As measured, Nb2C (β) has a formation enthalpy of -195 kJ/mol (298.15 K). β-Nb2C (P-31m) was studied in SevenNet-0 (machine-learned potential), where its formation energy equals -0.49 eV atom⁻¹.
Within r2SCAN, In_{Cd} (site 5 of 5) in Cd5ZnSe5Te (Pmm2) (1/10 substitution) (remark: doubtful: the k-mesh, or the interpolation on it, may be too coarse) is found to have an average distance from the impurity site to the 4 nearest atoms of 2.740 Å.